Calculated properties

According to r2SCAN, Pd2GdEuP2 (10-14) (space group #194) has a work function of 3.71 eV. At the r2SCAN level, Rh2NiTb2 (0 0 1) (space group #64) (NSP calculation) shows a work function of 3.09 eV. At the r2SCAN+rVV10 level, the (101) surface of ThMoSi2 (space group Pnma) shows a work function of 3.63 eV. According to PBEsol, the (11-21) surface of ThRu3Si2 (space group P6/mmm) has a work function of 4.51 eV. At the r2SCAN level, InV2N (10-13) (space group #194) shows a work function of 4.24 eV. According to r2SCAN, the (11-2) surface of HfTi5C4 (space group C2/m) has a work function of 3.77 eV. At the r2SCAN level, Be26BiSe27 (1 1 0) (space group #216) shows a work function of 4.84 eV. According to r2SCAN, the (100) surface of CeIrSi (space group P213) has a work function of 3.47 eV. At the r2SCAN level, ZnAg2Y2 (0 1 1) (space group #71) shows a work function of 3.07 eV. At the r2SCAN level, CuNb4Si (3 1 0) (space group #124) shows a work function of 3.81 eV. At the r2SCAN level, ZnCo2Zr2 (0 1 3) (space group #71) shows a work function of 3.82 eV. According to r2SCAN+rVV10, Ge2Te2S (1 5 0) (space group #36) has a work function of 5.13 eV.